Simulation summary

Q: What does TASK give for InGaAlP3 (P3m1) (+2% equibiaxial strain in (0001))?
A: The hole effective mass (harmonic mean over directions) is 0.291 mₑ.

Q: What does DFT-PBE give for AlScO3 (C2/m) (remark: doubtful)?
A: The hole effective mass (harmonic mean over directions) is 2.203 mₑ.

Q: What does DFT-PBE give for Lu2ScAlO6 (I4/m) (remark: doubtful)?
A: The hole effective mass (harmonic mean over directions) is 1.320 mₑ.

Task: estimate the DFT-PBEsol result for ScAlN2 (R-3m) (+1% equibiaxial strain in (10-10)).
Answer: hole effective mass (harmonic mean over directions) 0.485 mₑ, E_strained − E_unstrained 2.908 meV per atom and avg. in-plane stress (+ = tension) 4.928 GPa

Q: What does DFT-PBEsol give for BaPb2Sn3O9 (P4/mmm) (+4.5% uniaxial strain along [110]) (remark: doubtful)?
A: The hole effective mass (harmonic mean over directions) is 1.387 mₑ.

Q: What does rev-vdW-DF2 give for SBr (Aea2) (remark: doubtful)?
A: The hole effective mass (harmonic mean over directions) is 0.995 mₑ.

Task: estimate the DFT-PBE result for Zn2YNbO6 (Cc) (remark: doubtful).
Answer: hole effective mass (harmonic mean over directions) 2.490 mₑ

Q: What does DFT-PBE give for Mg2Cd2HgTe5 (P3m1)?
A: The hole effective mass (harmonic mean over directions) is 0.147 mₑ.